K3 Mn2 O8 in R-3m, neutral vacancy on the potassium sublattice (6-fold site), 26-atom simulation cell
functional: r2SCAN meta-GGA
density of states within about 0.4 eV of the Fermi level: 0.319 states/eV per atom
spin polarisation near the Fermi level: 63.49 %
net spin moment of the cell: 1 μB
largest spin moment on one atom: 0.423 μB

Pd2 Ta1 in Immm, antimony on the palladium site, substituted fraction x = 1/18
functional: DFT (PBEsol)
density of states within about 0.4 eV of the Fermi level: 0.523 states/eV per atom

2H-TaS$_2$, antimony on the sulfur site, substituted fraction x = 1/16
functional: r²SCAN+D3(BJ)
lattice constant a: 3.316 Å
lattice constant c: 12.10 Å
mean distance from the doped site to its 3 nearest neighbours: 2.876 Å
change in volume per atom: -0.165 %

As2 Ca1 La2 in P4/mbm, (100) face, 12.0-Å-thick slab
functional: r²SCAN+D3(BJ)
surface energy: 1.51 J/m²

Ca3 Ge4 Ru4 in I-43m, silicon on the germanium site, substituted fraction x = 1/12
functional: r²SCAN+SOC
remark: doubtful: it includes the strain energy of another functional's geometry
substitution energy: -0.44 eV

C3 N1 Se4 Y8 in R-3m, phosphorus on the selenium site (site 1 of 2), substituted fraction x = 1/8
functional: HSE06 hybrid DFT
substitution energy: 1.06 eV

Cd2 O7 V2 in C2/m
functional: HSE06 hybrid DFT
mean electron effective mass: 1.38 electron masses

Hf2Ni3Cu4 in C2/m, Mn substituting for Hf, 1 in 8
functional: r2SCAN meta-GGA
lattice constant a: 4.726 Å
lattice constant b: 8.163 Å
lattice constant c: 6.257 Å
mean distance from the doped site to its 15 nearest neighbours: 2.791 Å
change in volume per atom: -0.742 %

Ga5 N3 P2 in R3m, europium on the gallium site (site 3 of 5), substituted fraction x = 1/15
functional: DFT (PBEsol)
remark: doubtful: the cell's symmetry or starting geometry may have kept it from a lower structure
lattice constant a: 3.387 Å
lattice constant c: 44.57 Å
mean distance from the doped site to its nearest neighbour: 2.246 Å
change in volume per atom: 1.265 %

La2 Po1 Te1 in P4/mmm
functional: HSEsol
density of states within about 0.4 eV of the Fermi level: 0.624 states/eV per atom

Hf1 Se4 Te1 in C2/m, neutral vacancy on the tellurium sublattice, 36-atom simulation cell
functional: HSE06+D3(BJ)
remark: doubtful: the cell, or its vacuum, may be too small for this result
calculated widest gap near the Fermi level: 1.054 eV
calculated gap between filled and empty levels: 1.054 eV

Hf1 Se2 Sn1 Te2 in P3m1, bromine on the tellurium site (next to 3 Hf), substituted fraction x = 1/8
functional: LAK
density of states within about 0.4 eV of the Fermi level: 0.266 states/eV per atom

Na4 O5 U1 in I4/m, niobium on the uranium site, substituted fraction x = 1/4
functional: DD-RSH-CAM
calculated widest gap near the Fermi level: 3.573 eV
calculated gap between filled and empty levels: 2.476 eV
net spin moment of the cell: 1 μB
largest spin moment on one atom: 0.299 μB

MgZnAl4O8 in R3m, N substituting for O (next to 2 Al, 1 Mg and 1 Zn), 1 in 16
functional: DFT (PBEsol)
substitution energy: 5.39 eV

Ca3SiO5 in P63mc, neutral O vacancy (site 3 of 3), 36-atom cell, from the pure elements
functional: r2SCAN meta-GGA
formation energy: 6.24 eV

Ba3CaFe2O9 in P-3m1, In substituting for Fe, 1 in 4
functional: r²SCAN+rVV10
remark: doubtful: the moment doesn't fit the electron count, so bands are partly filled on this k-mesh
calculated widest gap near the Fermi level: 0.694 eV
calculated gap between filled and empty levels: 0.000 eV